Calculated properties

We ran r²SCAN on the (N$_{\mathrm{O}}$ + Zr$_{\mathrm{Hf}}$) complex in HfO$_{2}$ (space group No. 29) (charge +3, at a 3-fold site of O, C1 symmetry, atom: the defect's N, with 2 O, 1 Zr and 2 Hf as neighbours) and found that its single-atom (Einstein) wavenumber (stiffest axis, with all other atoms held) is 802 cm-1, its single-atom (Einstein) wavenumber (middle axis, with all other atoms held) is 695 cm-1 and its single-atom (Einstein) wavenumber (softest axis, with all other atoms held) is 474 cm-1.
When interstitial Al in alpha-Al2O3 (space group R-3c) (charge +1, C3 symmetry, atom: the defect's Al, with 6 O and 2 Al as neighbours) is calculated with HSE06 at r2SCAN's lattice, the single-atom (Einstein) wavenumber (stiffest axis, with all other atoms held) is 598 cm-1.
When the (Si$_{\mathrm{Ge}}$ + Si$_{\mathrm{Ge}}$) complex in diamond-cubic Ge (space group No. 227) (at the measured lattice, charge 0, D3d symmetry, atom: the other of the defect's two Si, with 1 Si and 3 Ge as neighbours) is calculated with r²SCAN, the single-atom (Einstein) wavenumber (stiffest axis, with all other atoms held) is 353 cm-1, the single-atom (Einstein) wavenumber (middle axis, with all other atoms held) is 345 cm-1 and the single-atom (Einstein) wavenumber (softest axis, with all other atoms held) is 344 cm-1.
We ran r²SCAN on the (Be$_{\mathrm{Al}}$ + Ti$_{\mathrm{Al}}$) complex in 2H-AlN (charge +1, Cs symmetry, atom: the defect's Be, with 3 N as neighbours) and found that its single-atom (Einstein) wavenumber (stiffest axis, with all other atoms held) is 669 cm-1, its single-atom (Einstein) wavenumber (middle axis, with all other atoms held) is 587 cm-1 and its single-atom (Einstein) wavenumber (softest axis, with all other atoms held) is 452 cm-1.
We ran r²SCAN on N$_{\mathrm{O}}$ in cassiterite (SnO$_{2}$) (charge -1, C2v symmetry, atom: the defect's N, with 3 Sn as neighbours) and found that its single-atom (Einstein) wavenumber (stiffest axis, with all other atoms held) is 843 cm-1, its single-atom (Einstein) wavenumber (middle axis, with all other atoms held) is 690 cm-1 and its single-atom (Einstein) wavenumber (softest axis, with all other atoms held) is 263 cm-1.
When the (P$_{\mathrm{Si}}$ + Sn$_{\mathrm{Si}}$) complex in alpha-quartz SiO$_{2}$ (space group No. 154) (charge 0, C1 symmetry, atom: the defect's P, with 4 O as neighbours) is calculated with HSE06 at r2SCAN's lattice, the single-atom (Einstein) wavenumber (stiffest axis, with all other atoms held) is 828 cm-1.
When the (Al$_{\mathrm{Ga}}$ + Be$_{\mathrm{Ga}}$) complex in β-Ga$_{2}$O$_{3}$ (charge 0, at a 6-fold site of Ga and a 4-fold site of Ga, C1 symmetry, atom: the defect's Al, with 6 O as neighbours) is calculated with r²SCAN, the single-atom (Einstein) wavenumber (stiffest axis, with all other atoms held) is 434 cm-1, the single-atom (Einstein) wavenumber (middle axis, with all other atoms held) is 432 cm-1 and the single-atom (Einstein) wavenumber (softest axis, with all other atoms held) is 378 cm-1.
When the (Al$_{\mathrm{Ga}}$ + O$_{\mathrm{i}}$) complex in ZnGaInO$_{4}$ (space group No. 10) (Ga and Zn ordered in rows, charge -2, C1 symmetry, atom: the defect's O, with 1 Ga and 2 Zn as neighbours) is calculated with r²SCAN (remark: the structure may be metastable in r2SCAN), the single-atom (Einstein) wavenumber (stiffest axis, with all other atoms held) is 601 cm-1, the single-atom (Einstein) wavenumber (middle axis, with all other atoms held) is 460 cm-1 and the single-atom (Einstein) wavenumber (softest axis, with all other atoms held) is 419 cm-1.